Calculated properties

Compound  Symmetry  Case  Method  Remark  Result
amorphous SiO2 with 4.1 OH/nm²  -  band of the symmetric C-H stretch of CH2 bonded to C and N (the higher in wavenumber of 2 such; one mode per cell) at the reacting site before the step (O)2Hf(NEtMe)2* + H2O → (O)2Hf(NEtMe)(OH)* + HNEtMe (earlier: Hf(NEtMe)4 binds at O-H and loses NEtMe as HNEtMe, then the grafted group loses NEtMe as HNEtMe to another O-H), computational cell 1.5 nm² in area  r²SCAN+rVV10  such values missed their lab check in r2SCAN+rVV10; one small patch, and a learned potential made the glass  harmonic wavenumber 2974 cm^-1; anharmonic wavenumber estimated from a Morse potential 2844 cm^-1; harmonic wavenumber with deuterium substituted for hydrogen 2163 cm^-1
adsorbate-free W(110)  -  surface W atom (bonded to H and 10 W, and to 2 C of the adsorbate; 0.1 Å above the adsorbate-free surface's top heavy atom) beside intact adsorbed butanal, 0.88 nm⁻² coverage  PBEsol ΔSCF on r²SCAN+rVV10 geometries  its lab check passed, but had no case like this  BE(W 4f7/2) relative to the Fermi edge with single-line experimental calibration 31.39 eV; E_B(W 4f7/2) − E_B(substrate W 4f7/2) 0.00 eV
3C-silicon carbide  -  Si-site Au (Au(Si)), 3C polytype, charge +1, spin 1, about C1 symmetry, nucleus: C with 4 Si at 1.88 to 1.89 Å, 2.92 Å from the atom with the most spin, mean of 3 alike  HSE06  the ground state is unsure  smallest-magnitude principal value of the ¹³C hyperfine tensor 5.02 MHz; ¹³C hyperfine tensor eigenvalue with the second-largest absolute value 5.06 MHz; ¹³C hyperfine principal value A_zz (largest in magnitude) 11.1 MHz; core contribution to A_iso(¹³C) -2.04 MHz
the reaction RhCl(PF3)2* + Al* → Rh(PF3)2* + AlCl* on Rh(211)  -  -  r²SCAN+rVV10//rev-vdW-DF2  the same calculation in rev-vdW-DF2 missed its lab check; a bond is so stretched that an adsorbate may be little more than its pieces; the barrier may be far too high, as the path may not begin at the reactant's lowest pose; the path may not begin at the reactant's pose; the slab's lower magnetic state isn't used; further bonds break past the saddle  ΔE‡ from the separately adsorbed reactants 0.79 eV
B interstitial at the Σ5 (310)[001] symmetric tilt GB in fcc Cu  -  uniaxial tensile strain along the GB normal at 0 K with fixed transverse dimensions, one boron atom per 0.20 nm² of GB, bicrystal of 40 sites, 3.6 Å wide at its narrowest, 12 Å between GBs  RPBE  not checked against measurements  relative change in theoretical tensile strength from the clean GB 12.4 %
magnesia (MgO)  -  H–Ti defect pair (H(i)–Ti(Mg)), charge 0, spin 1/2, about Cs symmetry, nucleus: Mg with 1 H at 1.84 Å and 6 O at 2.09 to 2.26 Å, 2.87 Å from the atom with the most spin, mean of 2 alike  HSE06  the isotropic part lacks core polarization  isotropic part of the ²⁵Mg hyperfine tensor 0.63 MHz; axial component b of the ²⁵Mg hyperfine tensor (A_∥ = A_iso + 2b) -0.24 MHz
dimerized Si(100)-(2×1) slab with one Si–OH and one Si–H bond per dimer (all Si–OH on the same side of the row)  -  band of the O-H stretch of OH bonded to Hf and Si (one mode per cell) at the reacting site before the step O-H* + O-HfCl3* → (O)2HfCl2* + HCl (earlier: HfCl4 binds at O-H and loses Cl as HCl), computational cell 1.2 nm² in area  PBEsol  -  harmonic wavenumber 3505 cm^-1
Ge(100)-(2×1), with one H on each dimer atom  -  etch step (*Ge)GeI3 → *GeI + GeI2(g) (GeI2 leaving; once the site has reacted with 2 HI), 1.28 nm² cell  r²SCAN+rVV10  this method missed its lab check on barriers; may include the relief of strain in an etched pit  reverse barrier height measured from the adsorbed product state 0.30 eV
SiO2 on Si0.75Ge0.25(001) strained to Si  -  interstitial H (charge +1; 0.4 Å into the amorphous SiO2 from the interface; nearest its centre are H at 0.0 Å, Si at 1.5 Å and O at 2.4 Å) in a stack  PBEsol on HSE06 geometries  atoms' shifts narrowly missed their lab check; one small model of the interface; the alloy is an ordered stand-in; includes a wider rearrangement of the stack  O 1s ΔBE due to the defect (initial state, single atom, r = 3.8 Å from the defect centre) 0.23 eV
reaction TiBr4* + H* → TiBr3* + HBr* on Al-terminated γ-TiAl(110) precovered with 8.8 H per nm²  -  slab area 1.37 × 10⁻¹⁴ cm² per cell  optB88-vdW//rev-vdW-DF2  the same calculation in rev-vdW-DF2 missed its lab check on clean surfaces' barriers; the layer rearranges into a higher form than its reference, and a lower one may exist; the path's real top is probably higher; only an estimate, as no saddle converged; the clean surface's value is doubtful  transition-state destabilisation relative to the clean surface, both energies referenced to the gas (positive = less stable) 0.65 eV
MoC  P-6m2  Zn on Mo's site  optB86b-vdW on r²SCAN geometries  not checked against measurements  solution energy of Zn relative to bulk Zn and bulk Mo 4.21 eV
rhenium (Re)  P63/mmc  free-standing 0.89 nm thick (0001) film, conduction along [1-100] at 300 K, 4 atomic planes thick  PBEsol + non-self-consistent spin-orbit coupling on rescaled r²SCAN geometries  not checked against measurements  ballistic conductance per unit width 12.5 G₀/nm; G_ballistic/A 1.09 ×10¹⁵ S/m²; ballistic conductance per area normalized to the bulk value 1.12; ratio of electrical conductivity to that of the bulk for a common constant relaxation time 1.31
bulk GaP (F-43m) in which Cd substitutes for 6.25% of the Ga (N_Cd = 1.5×10²¹ cm⁻³)  -  periodically repeated neutral dopants, lattice constants fixed at the undoped r2SCAN values, no SOC  HSE06 on r²SCAN geometries  not checked against measurements  depth of E_F below the valence-band edge for rigid undoped-host bands with the same hole count 0.341 eV; D(E_F) for rigid bands of the pure host at matched hole density 7.1e+21 per eV per cm³
gaseous CBrI2  -  name: bromodiiodomethyl radical  binary-encounter-Bethe (BEB) theory on G0W0 levels//ωB97X-D3(BJ)  not checked against measurements  k_ion (Maxwellian electrons, k_BT = 2 eV) 9.4e-16 m³/s; k_ion (Maxwellian electrons, k_BT = 3 eV) 6.4e-15 m³/s; k_ion (Maxwellian electrons, k_BT = 5 eV) 3.5e-14 m³/s; k_ion (Maxwellian electrons, k_BT = 10 eV) 1.5e-13 m³/s
amorphous In-Ga-Zn oxide (In:Ga:Zn = 2:3:1)  -  In atom (bonded to 6 O; 3.97 Å from the defect) at an O vacancy with one H 3.4 Å away (charge -1; as H on metal; the missing O was bonded to 2 In, 1 Ga and 1 Zn; the metals nearest to the vacant site are In at 1.5 Å, In at 1.8 Å, In at 2.6 Å, In at 2.8 Å and Ga at 3.4 Å)  HSE06 on r²SCAN geometries  such values missed their lab check, which had only other elements; a learned potential made the glass; metals trap two of the electrons, and in HSE06 such forms are almost never as stable as charge +1  nuclear quadrupole interaction constant C_Q(¹¹⁵In) 246 MHz
InGaZnO4  P2/m  Ga on Zn's site next to Zn on Ga's site, with its cations ordered, net spin 1 μB at charge +1 and 0 μB at charge 0, in a metastable form at charge +1  HSE06  from an extrapolated curve; such values missed their lab check  reorganization energy in charge state +1, from the optimized geometry of charge state 0 0.71 eV; electron–phonon coupling strength (Huang–Rhys factor) in charge state +1, from the geometry of charge state 0 24